First-principles data

compound, system, method, remark, shortest bond length Si-Si [Å], longest bond length Si-Si [Å], bond length Si-Si (to the adsorbate) [Å]
"bare Si(100), with buckled dimers (p(2×2))", "surface Si atom (bonded to 3 Si, and to Si of the adsorbate; 0.4 Å below the adsorbate-free surface's top heavy atom) beside reacted SiH2I2 (split into H2ISi (on Si) and I (on Si)), coverage 0.85 per nm²", r2SCAN+rVV10, other products may be lower, 2.35, 2.41, 2.34